{"formula": "BaSrAu₂Si₄P₆", "sg": "#6", "xc": "r²SCAN", "CBM effective mass [m₀]": 0.61}
{"formula": "ZnGa₂SnN₄", "sg": "#25", "xc": "r²SCAN", "remark": "doubtful: the gap is so narrow that the bands may be inverted", "CBM effective mass [m₀]": 0.08}
{"formula": "Ag₄TiSe₄", "sg": "#121", "xc": "PBEsol", "CBM effective mass [m₀]": 0.57}
{"formula": "RbAuSeO₂", "sg": "#15", "xc": "r²SCAN", "CBM effective mass [m₀]": 0.63}
{"formula": "RbAuF₆", "sg": "#166", "xc": "r²SCAN", "remark": "doubtful", "CBM effective mass [m₀]": 3.15}
{"formula": "Ca3PBr3", "sg": "Pm-3m", "xc": "r2SCAN+D3(BJ)-ATM", "CBM effective mass [m₀]": 0.42}
{"formula": "AlB₄N₅", "sg": "#119", "xc": "vdW-DF-cx", "CBM effective mass [m₀]": 0.50}
{"formula": "Cs₂HgPbS₄", "sg": "#5", "xc": "r²SCAN", "CBM effective mass [m₀]": 0.58}
{"formula": "CsKAuSb", "sg": "#40", "xc": "LDA", "CBM effective mass [m₀]": 0.37}
{"formula": "In₂ScAlAs₄", "sg": "#160", "xc": "PBEsol", "CBM effective mass [m₀]": 0.08}
{"formula": "ordered AlAs₀.₅Sb₀.₅", "sg": "#25", "xc": "PBEsol", "CBM effective mass [m₀]": 0.22}
{"formula": "Li2YBiTe4", "sg": "P2/m", "xc": "r²SCAN", "remark": "doubtful", "CBM effective mass [m₀]": 0.28}